Calculated properties

Q: What does DFT-r2SCAN give for N at the Σ3 (112)[1-10] symmetric tilt grain boundary in fcc Cu (interstitial, 1.6 solute atoms per nm²)?
A: The closest N-Cu approach is 1.95 angstrom, the N solute Bader net charge is -1.22 e and the GB expansion along the plane normal, referenced to the clean GB is 0.16 angstrom.